Calculated properties

According to r2SCAN meta-GGA, monoclinic Zr8C4O3 [C2/m] has an average QTAIM atomic volume of Zr of 13.6 Å³, an average QTAIM atomic volume of C of 14.5 Å³ and an average QTAIM atomic volume of O of 11.5 Å³.

According to r²SCAN+rVV10, CsYAs2S7 [C2] has an average QTAIM atomic volume of Cs of 39.1 Å³, an average QTAIM atomic volume of Y of 14.8 Å³, an average QTAIM atomic volume of As of 14.3 Å³ and an average QTAIM atomic volume of S of 32.3 Å³.

According to r²SCAN+U, cubic Rb2NaMoF6 [Fm-3m] has an average QTAIM atomic volume of Rb of 24.4 Å³, an average QTAIM atomic volume of Na of 7.6 Å³, an average QTAIM atomic volume of Mo of 12.3 Å³ and an average QTAIM atomic volume of F of 15.2 Å³.

At the r2SCAN meta-GGA level, tetragonal LiCe2CuO2Te2 [P-4m2] shows an average QTAIM atomic volume of Li of 3.5 Å³, an average QTAIM atomic volume of Ce of 19.5 Å³, an average QTAIM atomic volume of Cu of 17.0 Å³, an average QTAIM atomic volume of O of 13.4 Å³ and an average QTAIM atomic volume of Te of 38.6 Å³.

At the r²SCAN+rVV10 level, La3CSb [Pm-3m] shows an average QTAIM atomic volume of La of 24.7 Å³, an average QTAIM atomic volume of C of 17.1 Å³ and an average QTAIM atomic volume of Sb of 46.7 Å³.

At the r²SCAN+rVV10 level, cubic SrLa2Se4 [Fd-3m] shows an average QTAIM atomic volume of Sr of 23.4 Å³, an average QTAIM atomic volume of La of 22.4 Å³ and an average QTAIM atomic volume of Se of 44.7 Å³.

According to r²SCAN+U, monoclinic Rb2GaNpBr6 [P21/c] has an average QTAIM atomic volume of Rb of 30.2 Å³, an average QTAIM atomic volume of Ga of 24.5 Å³, an average QTAIM atomic volume of Np of 22.1 Å³ and an average QTAIM atomic volume of Br of 43.8 Å³.

According to r2SCAN meta-GGA, tetragonal KRuRhAs2 [I-4m2] has an average QTAIM atomic volume of K of 21.0 Å³, an average QTAIM atomic volume of Ru of 18.7 Å³, an average QTAIM atomic volume of Rh of 18.9 Å³ and an average QTAIM atomic volume of As of 25.0 Å³.

At the r2SCAN meta-GGA level, triclinic Ag3Mn(IO3)6 [P-1] shows an average QTAIM atomic volume of Ag of 19.5 Å³, an average QTAIM atomic volume of Mn of 8.1 Å³, an average QTAIM atomic volume of I of 15.6 Å³ and an average QTAIM atomic volume of O of 14.2 Å³.

According to r²SCAN+rVV10, tetragonal MgXe2 [P4/nmm] has an average QTAIM atomic volume of Mg of 40.6 Å³ and an average QTAIM atomic volume of Xe of 52.8 Å³.

At the r²SCAN+rVV10 level, orthorhombic Tl2InCl3 [Cmcm] shows an average QTAIM atomic volume of Tl of 30.9 Å³, an average QTAIM atomic volume of In of 30.7 Å³ and an average QTAIM atomic volume of Cl of 29.8 Å³.

According to r2SCAN meta-GGA, monoclinic Ba6Y2Al4O15 [P2/c] has an average QTAIM atomic volume of Ba of 23.5 Å³, an average QTAIM atomic volume of Y of 12.2 Å³, an average QTAIM atomic volume of Al of 3.6 Å³ and an average QTAIM atomic volume of O of 16.4 Å³.

According to r2SCAN meta-GGA, orthorhombic FeNiGaAl [Pmmm] has an average QTAIM atomic volume of Fe of 14.7 Å³, an average QTAIM atomic volume of Ni of 14.7 Å³, an average QTAIM atomic volume of Ga of 12.6 Å³ and an average QTAIM atomic volume of Al of 6.3 Å³.

According to r2SCAN meta-GGA, tetragonal Ba2SrZn3 [P4/mmm] has an average QTAIM atomic volume of Ba of 31.0 Å³, an average QTAIM atomic volume of Sr of 22.4 Å³ and an average QTAIM atomic volume of Zn of 36.3 Å³.

At the r2SCAN meta-GGA level, triclinic Y5Cu3 [P-1] shows an average QTAIM atomic volume of Y of 20.9 Å³ and an average QTAIM atomic volume of Cu of 31.9 Å³.

According to r2SCAN meta-GGA, orthorhombic gallium oxide [Cmc21] has an average QTAIM atomic volume of Ga of 9.1 Å³ and an average QTAIM atomic volume of O of 17.5 Å³.

According to r²SCAN+rVV10, monoclinic C5H7Cl3O [P21/c] has an average QTAIM atomic volume of C of 8.5 Å³, an average QTAIM atomic volume of H of 6.3 Å³, an average QTAIM atomic volume of O of 17.3 Å³ and an average QTAIM atomic volume of Cl of 28.5 Å³.

According to r²SCAN+rVV10, tetragonal Ba2IrCuN [P4/mmm] has an average QTAIM atomic volume of Ba of 26.4 Å³, an average QTAIM atomic volume of Ir of 27.7 Å³, an average QTAIM atomic volume of Cu of 29.3 Å³ and an average QTAIM atomic volume of N of 11.9 Å³.

At the r2SCAN meta-GGA level, cubic Ba2Sr6IrPd [Fm-3m] shows an average QTAIM atomic volume of Ba of 59.0 Å³, an average QTAIM atomic volume of Sr of 32.1 Å³, an average QTAIM atomic volume of Ir of 69.2 Å³ and an average QTAIM atomic volume of Pd of 62.9 Å³.

According to r²SCAN+rVV10, trigonal Cs2LuScS4 [P-3m1] has an average QTAIM atomic volume of Cs of 33.0 Å³, an average QTAIM atomic volume of Lu of 13.8 Å³, an average QTAIM atomic volume of Sc of 10.6 Å³ and an average QTAIM atomic volume of S of 30.1 Å³.

At the r²SCAN+rVV10 level, triclinic C12H12AgN3O3S [P-1] shows an average QTAIM atomic volume of Ag of 21.6 Å³, an average QTAIM atomic volume of C of 9.9 Å³, an average QTAIM atomic volume of O of 15.9 Å³, an average QTAIM atomic volume of N of 11.2 Å³, an average QTAIM atomic volume of H of 6.0 Å³ and an average QTAIM atomic volume of S of 23.1 Å³.

At the r²SCAN+rVV10 level, Na2SrBr4 [Imma] shows an average QTAIM atomic volume of Na of 10.2 Å³, an average QTAIM atomic volume of Sr of 19.4 Å³ and an average QTAIM atomic volume of Br of 46.6 Å³.

At the r2SCAN meta-GGA level, monoclinic La2PdGe [P21/m] shows an average QTAIM atomic volume of La of 24.4 Å³, an average QTAIM atomic volume of Pd of 28.6 Å³ and an average QTAIM atomic volume of Ge of 30.7 Å³.

According to r²SCAN+rVV10, orthorhombic K2CuSb [Cmcm] has an average QTAIM atomic volume of K of 24.0 Å³, an average QTAIM atomic volume of Cu of 28.0 Å³ and an average QTAIM atomic volume of Sb of 50.5 Å³.

According to r²SCAN+rVV10, La6GeS4 [Cmcm] has an average QTAIM atomic volume of La of 25.2 Å³, an average QTAIM atomic volume of Ge of 38.4 Å³ and an average QTAIM atomic volume of S of 27.8 Å³.

At the r²SCAN+rVV10 level, CaCuBi [P63/mmc] shows an average QTAIM atomic volume of Ca of 14.8 Å³, an average QTAIM atomic volume of Cu of 20.0 Å³ and an average QTAIM atomic volume of Bi of 38.3 Å³.

According to r2SCAN meta-GGA, tetragonal Mn2FeSi [I4/mmm] has an average QTAIM atomic volume of Mn of 11.5 Å³, an average QTAIM atomic volume of Fe of 11.4 Å³ and an average QTAIM atomic volume of Si of 14.2 Å³.

According to r2SCAN meta-GGA, rhombohedral Sc8Ge3Te4S [R-3m] has an average QTAIM atomic volume of Sc of 11.9 Å³, an average QTAIM atomic volume of Ge of 31.8 Å³, an average QTAIM atomic volume of Te of 36.9 Å³ and an average QTAIM atomic volume of S of 27.9 Å³.

At the r2SCAN meta-GGA level, orthorhombic Hf3Co6P5 [Pmmn] shows an average QTAIM atomic volume of Hf of 12.4 Å³, an average QTAIM atomic volume of Co of 10.8 Å³ and an average QTAIM atomic volume of P of 14.9 Å³.

At the r²SCAN+U level, Cu2MgF6 [Pnnm] shows an average QTAIM atomic volume of Cu of 9.3 Å³, an average QTAIM atomic volume of Mg of 4.5 Å³ and an average QTAIM atomic volume of F of 13.9 Å³.

At the r²SCAN+rVV10 level, tetragonal La8GeSb5 [I-4] shows an average QTAIM atomic volume of La of 25.5 Å³, an average QTAIM atomic volume of Ge of 35.9 Å³ and an average QTAIM atomic volume of Sb of 41.2 Å³.

According to r2SCAN meta-GGA, orthorhombic Ti6Co5 [Cmmm] has an average QTAIM atomic volume of Ti of 10.7 Å³ and an average QTAIM atomic volume of Co of 18.0 Å³.